compound & space group & functional & ΔH$_f$ [eV per atom] \\
\hline
Mo$_4$W$_2$NbTa$_2$ & C2/m, monoclinic & PET-OMat-S (machine-learned potential) & -0.12 \\